DFT results

KCu3As2 in C2/m by r²SCAN+rVV10, harmonic => lowest optical phonon at Γ (negative if imaginary) by r2SCAN 63 cm⁻¹, highest phonon at Γ without the LO shift by r2SCAN 238 cm⁻¹, lowest phonon among the waves that double the cell (negative if imaginary) by r2SCAN 32 cm⁻¹, most imaginary phonon (negative, or 0 if there is none) by r2SCAN 0 cm⁻¹, top of the phonon spectrum by r2SCAN 245 cm⁻¹, mean phonon frequency by r2SCAN 143 cm⁻¹
KBa2Nb3O9 in P-3m1 by anisotropic Eliashberg theory in PBEsol => superconducting temperature by anisotropic Eliashberg theory 0.0 K
trigonal Na7Cd2(11-20) surface in P-3m1 by r²SCAN+rVV10 => surface energy 0.33 J/m²
triclinic Y2CuGe4O12 in P-1 by r²SCAN (remark: the magnetic order is undecided) => magnetic moment 0.05 μB per atom